DFT results

## O interstitial in amorphous In-Ga-Zn-O (In:Ga:Zn = 2:3:1), site hosting a peroxide anion at net defect charge 0, cation–O distances 2.09 Å (Ga), 2.26 and 2.42 Å (both In) for one atom, 2.18 and 2.28 Å (both In) for the other
HISS results
remark: a learned potential made the glass; not checked against measurements, and a related check on crystals missed; a single hole may be bound too weakly; one site in one model; includes a lasting rearrangement of the glass; a lower form of another sort isn't counted
effective electron–electron correlation energy U: -0.85 eV

## In-site vacancy near the interface of Al2O3 atop In-terminated InP(001), IF 1, upper cation-terminated (001) InP face against Al2O3, depth 6.5 Å in InP, NN: 4 P
TASK results
remark: one site in one model; the defect moves or rebonds away from this site; not converged with the cell's size; the same calculation in HSE06 missed its lab check
effective correlation energy U for defect charge q = 0: 0.39 eV

## Si vacancy near the interface of a SiO2 layer on 4H-SiC(11-20), d = 0.7 Å into 4H-SiC (interface 1), bonds to 3 C + 1 O
TASK results
remark: one site in one model; the defect moves or rebonds away from this site; includes a wider rearrangement of the stack; the same calculation in HSE06 missed its lab check
effective correlation energy U for defect charge q = +1: 1.72 eV

## interstitial O in amorphous InGaZnO4, at a site where it rests at charge 0 as a peroxide ion, with O bonded to Ga at 1.87 Å, Zn at 2.24 Å, and O bonded to Zn at 2.02 Å, Zn at 2.17 Å, In at 2.31 Å
DD-PBE0 results
remark: a learned potential made the glass; not checked against measurements, and a related check on crystals missed; a single hole may be bound too weakly; one site in one model; includes a lasting rearrangement of the glass
effective electron–electron correlation energy U: -0.69 eV

## an O vacancy near the interface of orthorhombic HfO2(100) on amorphous SiO2, 0.6 Å into the amorphous SiO2 from interface 1, at a site bonded to 1 Hf + 1 Si
HISS results
remark: one site in one model; the carrier is trapped on other atoms nearby; not converged with the cell's size; the same calculation in HSE06 missed its lab check
effective correlation energy U for defect charge q = -1: -0.38 eV

## Si vacancy near the interface of an Al2O3 layer on 4H-SiC(0001), 5.9 Å from interface 1 toward the 4H-SiC bulk, Si face (0001) of 4H-SiC in contact with Al2O3, C-coordinated site, CN = 4
HISS results
remark: one site in one model; the defect moves or rebonds away from this site; the same calculation in HSE06 missed its lab check
effective correlation energy U for defect charge q = +1: 0.77 eV
effective correlation energy U for defect charge q = 0: -0.35 eV
effective correlation energy U for defect charge q = -1: 0.83 eV

## near-interface Ga vacancy in a pseudomorphic Al0.5Ga0.5N/GaN(0001) heterostructure, 1.0-Å depth in Al0.5Ga0.5N relative to interface 2, where Al0.5Ga0.5N meets the (000-1) N-face of GaN, 4 bonds to N
HISS results
remark: one site in one model; a broken-symmetry spin state; the same calculation in HSE06 missed its lab check
effective correlation energy U for defect charge q = 0: 0.21 eV

## interstitial H near the interface of Al2O3 on cation-terminated In0.5Ga0.5As(001), 7.3 Å into the In0.5Ga0.5As from interface 1, the upper cation-terminated (001) face of In0.5Ga0.5As against Al2O3, bonded to 1 As at charge +1, bonded to 1 Ga at charge -1
HISS results
remark: one site in one model; the same calculation in HSE06 missed its lab check
effective correlation energy U for defect charge q = 0: -0.58 eV